[r²SCAN] Cu₂EuLiGe₂ (P-3m1, #164): maximum local magnetic moment = 6.74 μ_B, magnetisation μ_0M = 0.00 T, abs((N_↑ − N_↓)/(N_↑ + N_↓)) at E_F = 0.00 %, energy change from FM to the most stable non-FM ordering = -11 meV per magnetic atom
[a hydrogen-like model (on r²SCAN+rVV10's band mass)] In₄HgAs₄Se (R3m, #160), Beᵢ center (remark: a hydrogen-like estimate): defect donor level below the conduction band edge = 0.00 eV, distance of the deepest charge transition level from the closer band edge = 0.01 eV
[r²SCAN] orthorhombic Ru₂Si₃, Nᵢ center: binding energy of an extra nitrogen atom to the host lattice = -2.23 eV, effective volume of one added nitrogen atom = 9.2 Å³, net spin moment change of the simulation cell after inserting one nitrogen atom = 1 μ_B
[HSE06] ZnNa₂F₄ (Pbam, #55): E_f = -2.71 eV per atom
[r²SCAN with the RPA's correction] Ta₂MgN₃ (P6₃/mcm, #193), neutral V_N center: RPA-corrected nitrogen vacancy formation energy = 4.07 eV
[r²SCAN] (01-12)-oriented Co₈MnY₃ surface (R-3m, #166), slab: large: r²SCAN adsorption energy of N = -2.00 eV
[r²SCAN+rVV10] Nb₂TiUO₁₀ (Fddd, #70): E_f = -3.12 eV per atom
[r²SCAN] A15 Mo₃Ge: elongation of the equilibrium crystal habit = 1, flatness of the minimum-surface-energy crystal shape = 1, percentage of total facet area from the dominant form in the equilibrium morphology = 43 %, mean specific surface energy of the Wulff polyhedron = 2.51 J m⁻², energy of formation for a particle 5 nanometres in size = 0.135 eV per atom, ECS sphericity = 0.97
[r²SCAN] Ti3MoRe2 (Cmmm), (151) surface: surface energy γ = 2.77 J m⁻²
[r²SCAN] Ti₁₆F (P-3m1, #164), no spin: E_f = -0.22 eV per atom
[the study of a defect (r²SCAN+rVV10, against HSE06's band edges)] SnSCNF (Pnma, #62), Znᵢ center: defect formation energy at mid-gap under the most favorable growth conditions = 3.18 eV, interstitial formation energy at mid-gap (elemental reference) = 1.75 eV
[r²SCAN] FeSiB (Pnnm, #58): maximum local magnetic moment = 1.54 μ_B, magnetisation μ_0M = 0.00 T, abs((N_↑ − N_↓)/(N_↑ + N_↓)) at E_F = 0.00 %
[r²SCAN+rVV10] (011)-oriented I₃Br surface (P-1, #2): surface energy γ = 0.13 J m⁻²
[r²SCAN+rVV10] (0001)-oriented Bi₄As₂S₃ surface (P-3m1, #164): semilocal EA = 5.29 eV, ionisation potential from a semi-local functional = 6.03 eV
[PBEsol] Sc₄Te₂Se (R-3m, #166): bulk modulus = 69 GPa
[r²SCAN] (010)-oriented BiNi₂Ho₂ surface (Cmmm, #65): E_ads of OH (r2SCAN) = -1.89 eV, r²SCAN adsorption energy of Cl = -2.38 eV, r2SCAN adsorption energy of Cl relative to that of OH = -0.489 eV